First-principles data

IrVO5 (1 1 0) surface (space group C2/c, No. 15), terminated by half a layer of O, with V, O, half a layer of O and O beneath by r2SCAN => outer atoms move out from slab middle (O) 0.03 Å
Al17O21N3 (space group P1, No. 1), O self-interstitial (O_i) by r2SCAN with HSE06 band edges (remark: further charges may be stable) => transition level above valence band (0/-1) 3.05 eV, transition level below conduction band (0/-1) 2.82 eV, transition level above valence band (-1/-2) 3.19 eV, transition level below conduction band (-1/-2) 2.68 eV
monoclinic HfO2 (space group P21/c), Sc on Hf's site next to W on Hf's site by HSE06 => binding energy (positive if they attract) (Fermi level at mid-gap) 0.51 eV, binding energy (positive if they attract) (between neutral defects) 3.23 eV
half-Heusler YNiBi (1 0 0) surface, Ni-terminated, with YBi beneath by r2SCAN => work function 3.42 eV
orthorhombic ZnSiN2 (space group Pna21), (110) surface, ending in ZnN over Zn, from the bulk band edges by HSE06 => ionization potential 7.29 eV
CoC4N6 (Co(dca)2) (space group Pnnm, No. 58), (0 1 0) surface, N-terminated, with 2 C beneath by r2SCAN => outer atoms move out from slab middle (N) -0.42 Å
Lu2BiO2 (space group I4/mmm, No. 139) by r2SCAN => volume 19.0 Å³ per atom
Y5Al (1 0 0) surface (space group P4/mmm, No. 123), terminated by half a layer of Y2Al, with 3 Y beneath by r2SCAN => work function 3.12 eV
RbZn2(BO3)Cl2 (space group R32), Rb vacancy, in the growth that favours it most by r2SCAN with HSE06 band edges => formation energy with Fermi level at valence band top (charge +1) 1.73 eV, formation energy with Fermi level at valence band top (charge 0) 1.93 eV, formation energy with Fermi level at valence band top (charge -1) 3.21 eV
Sr2AgIrO6 (1 0 0) surface (space group P-1, No. 2), O-terminated, with O and O beneath by r2SCAN => tensile surface stress averaged over directions 1.1 N/m
SrPdO3 (1 1 1) surface (space group C222_1, No. 20), O-terminated, with SrO beneath and, on the other side, SrO2-terminated, with Pd beneath by r2SCAN => mean surface energy 1.10 J/m², filled surface states above valence top 0.33 eV, empty surface states below conduction bottom 0.29 eV, mean tensile surface stress averaged over directions 0.5 N/m
Ba2GaNbO6 (space group Fm-3m, No. 225), vacant Ba site (Va_Ba) by r2SCAN with HSE06 band edges => transition level above valence band (-1/-2) 0.79 eV, transition level below conduction band (-1/-2) 4.02 eV
SrRu2O8 (01-12) surface (space group R-3, No. 148), O-terminated, with O, Ru, O, O and Sr beneath by r2SCAN => work function 6.19 eV
AgCuCrF6 (1 1 0) surface (space group C2/c, No. 15), terminated by Cu (out of CuCrF), with 2 F (out of 3 F), F (out of 3 F), CrF (out of CuCrF) and F beneath by r2SCAN+U => empty surface states below conduction bottom 0.64 eV, tensile surface stress averaged over directions 0.1 N/m
AgCuAl2Te4 (space group I-42m, No. 121), vacant Ag site (Va_Ag) by HSE06 => transition level above valence band (0/-1) 0.07 eV, transition level below conduction band (0/-1) 1.42 eV
MgCo6P4 (space group P-6m2) by r2SCAN => nearest neighbours (Co–P) 2.17 Å, nearest neighbours (Mg–P) 2.68 Å
β-GaS (space group P63/mmc), (0001) surface, ending in S over Ga, from the bulk band edges by HSE06 => ionization potential 6.08 eV [experimental value: GaS (P63/mmc): ionisation energy = 6.5 eV]
InAsS3 (space group Cmc2_1, No. 36), F substituting for S (F_S), 4a position (0, 0.41, 0.32), optimal growth conditions for forming this defect by r2SCAN+rVV10 with HSE06 band edges => formation energy with Fermi level at valence band top (charge +1) -0.29 eV, formation energy with Fermi level at valence band top (charge -1) 1.78 eV
BaGe2O5 (barium digermanate) (space group Cmce, No. 64), Al substituting for Ge (Al_Ge), Wyck. 8f, x/a = 0, y/b = 0.17, z/c = 0.82 by r2SCAN with HSE06 band edges (remark: further charges may be stable) => transition level above valence band (0/-1) 1.52 eV, transition level below conduction band (0/-1) 2.39 eV
MoCoB (space group Pnma), dilute Cu solute by r2SCAN (remark: it replaces Co; with a chemical potential of 0.0 eV for the replaced atom) => heat of solution from its element 0.89 eV
BaHgSe2 (space group Pmc2_1, No. 26), La substituting for Ba (La_Ba), on the 2a site, fractional coordinates 0, 0.1, 0 by HSE06 (remark: further charges may be stable) => transition level above valence band (+1/0) 1.54 eV, transition level below conduction band (+1/0) 0.02 eV
Th2AlH4 (space group I4/mcm), (310) surface, ending in H over Th by r2SCAN => tensile surface stress averaged over directions 1.3 N/m
Sc5SiS4 (space group I4/m), (100) surface, ending in half a plane of ScS over ScS, ScS and ScSi by r2SCAN => work function 2.78 eV
Sc3IrAg2 (space group Cmmm), (001) surface, ending in 3 Ag over 3 Sc and, on the other side, ending in 3 Sc over Ir2Ag by r2SCAN => mean surface energy 1.26 J/m², mean tensile surface stress averaged over directions 1.5 N/m